Simulation summary

With r²SCAN molecular dynamics, we obtain for one impact of a neutral 25 eV Ar atom on TMS-capped α-cristobalite SiO2(101) with 2.4 nm⁻² OSi(CH3)3 and 2.4 nm⁻² OH (incident along the normal, on a line that passes 1.79 Å from H 0.4 Å above the top and 1.19 Å from H 0.1 Å below the top, slab at 0 K, depths below the host's highest atom, negative above it) (remark: the total energy wasn't well conserved; one trajectory, not a mean) a kinetic energy of the target slab 368.7 fs into the simulation of 6.45 eV and a kinetic energy of the target slab 409.2 fs into the simulation of 5.02 eV.
Calculations on one impact of a neutral 50 eV Ar atom on (100) surface of silicon, initially bare with p(2×2) buckled dimers, after addition of 10.2 chlorine atoms per square nanometer (incident along the normal, aimed at a point 0.1 Å from the highest atom, which is Cl, on a line that passes 0.10 Å from Cl 1.0 Å above the top and 1.68 Å from Si at the top, slab at 0 K, depths below the host's highest atom, negative above it) with r²SCAN molecular dynamics (remark: one trajectory, not a mean) yield a kinetic energy of the target slab 61.7 fs into the simulation of 31.43 eV, a kinetic energy of the target slab 102.9 fs into the simulation of 18.30 eV, a kinetic energy of the target slab 144.9 fs into the simulation of 13.38 eV, a kinetic energy of the target slab 186.9 fs into the simulation of 14.19 eV and a kinetic energy of the target slab 480.9 fs into the simulation of 11.17 eV.